Simulation summary

PBEsol predicts that SnTi3 (I4/mmm) has an e-ph resistivity at 300 K (I ∥ ab) of 51.31 micro-ohm cm, a c-axis electron-phonon resistivity at 300 K of 66.71 micro-ohm cm, an electron-phonon mass enhancement parameter λ of 0.529 and an average distance an electron travels between collisions at 300 K of 2.563 nm.
DSH gives LiAg2Al3O6 (C2/m) (on the lattice of LiAg2Ga3O6) a theoretical band gap of 4.08 eV.
PBEsol gives AlCuHg2S4 (I-4) (remark: doubtful: the gap is so narrow that the bands may be inverted) a CBM effective mass of 0.05 m₀.
r²SCAN predicts that Ga2Na2O2SSe (Pm) ((001)-plane biaxial strain: -1%) has a strain energy of 1.190 meV atom⁻¹ and an average in-plane stress (tensile positive) of -1.006 GPa.
When unstrained SeO2 (P42/mbc) is measured, the refractive index is 1.76 (at 589 nm). HSE06+BSE gives SeO2 (Pmc21) (+1% uniaxial strain along [010]) an EB of the lowest-lying direct exciton of 1.268 eV, an E_opt (first bright exciton) of 4.246 eV and a n at 589 nm including e–h interaction of 2.117.
PET-OMat-S (machine-learned potential) predicts that BaCaIrAgN (Imma) (-0.5% biaxial strain in the (001) plane) (remark: without LO-TO splitting) has an ω_max(Γ) of 845 1/cm.
TASK gives O4SiTi (F-43m) ((001)-plane biaxial strain: -1.5%) a theoretical band gap of 5.07 eV.
HSE06 gives LaAgPb (P63mc) a density of states within about 0.2 eV of the Fermi energy of 0.128 states/eV per atom.